Calculated properties

| Crystal | Symmetry | Case | Theory | Remark | Result |
|---|---|---|---|---|---|
| β-CaB4O7(100) | - | top layer half a layer of CaO, then B, from the bulk band edges | HSE06 | - | ionization energy 6.43 eV |
| hexagonal AuCaAs(0001) | P6_3/mmc | top layer half a layer of Ca, then AuAs | r2SCAN | - | azimuthally averaged tensile surface stress -0.4 N/m |
| FeCoSn4 | I422 | (110) surface, ending in half a plane of Sn over Sn and FeCo | r2SCAN | - | mean surface energy γ 0.59 J m⁻²; average isotropic surface stress (positive = tensile) 2.1 N/m |
| orthorhombic Ta3NaO8 | Ibam | nitrogen atom occupying an oxygen lattice site, site 16k at 0.19 0.36 0.3 | r²SCAN with HSE06 band edges | further charges may be stable | ZPL of the conduction-band-to-defect transition (initial charge state 0) 2.52 eV; relaxation energy for electron capture in charge state 0 1.14 eV; mean phonon energy ħω for electron capture at q = 0 51 meV; lower-bound Huang-Rhys factor for capture of an electron by the defect with charge 0 22.4; classical barrier for electron capture by multiphonon emission at a center of charge 0 0.42 eV; PL peak position for radiative electron capture by the 0 charge state 1.38 eV |
| hexagonal La2O3 | - | diffusion of the Hf_La-Vac_La complex, doubly negative | HSE06 | - | (0 0 1) in-plane migration barrier 1.68 eV; energy at the top of the highest solute-atom jump 1.66 eV |
| La3CoGaS7 | P63 | (11-20) surface, ending in half a plane of S over half a plane of Co2Ga2S2, half a plane of S, La, 2 S, S, LaS, La, La, LaS, S, 2 S, La and 2 S, from the bulk band edges | HSE06 | - | conduction band minimum below the vacuum level 3.49 eV |
| hexagonal RhLi(0001) | P-6m2 | top layer half a layer of Li, then Rh | r2SCAN | - | azimuthally averaged tensile surface stress 1.9 N/m |
| triclinic MoVCrO7(011) | P-1 | top layer O, then O, V and O, from the bulk band edges | r²SCAN+U | - | ionization energy 8.34 eV |
| m-HfO2 | - | niobium–calcium defect pair (Nb_Hf–Ca_Hf) | HSE06 | - | total magnetization for charge state q = -1 0 μB; total magnetization for charge state q = -2 1 μB; total magnetization for charge state q = -3 2 μB |
| monoclinic Sr2CuP2O8(310) | C2/m | top layer 2 O, then O | r2SCAN | - | out-of-plane displacement of outer oxygen atoms (positive away from the slab centre) 0.00 Å |
| V0.75Rh0.25O2 | Pmma | random alloy | r²SCAN+U | The cell didn't keep the structure that is given, since the atoms of one kind of site moved 0.17 Å together, so its values are those of a distorted form | volume 10.0 Å³ per atom |
| trigonal CoAs2O6(10-12) | P-31m | top layer O, then As | r²SCAN+U | - | surface energy per unit area 0.87 J m⁻² |